Simulation summary

Task: estimate the DFT-r2SCAN result for Co2Ge3Se8 (I-4).
Answer: ΔE_f -0.30 eV per atom

Q: What does DFT-r2SCAN give for La2TiN3H (Immm)?
A: The ΔE_f is -1.47 eV per atom.

Task: estimate the DFT-r2SCAN result for Cu3MnTe2S2 (Cmm2).
Answer: ΔE_f -0.32 eV per atom

Task: estimate the DFT-HSE06 result for RbBiF₆ (rubidium hexafluorobismuthate) (No. 225).
Answer: ΔE_f -2.27 eV per atom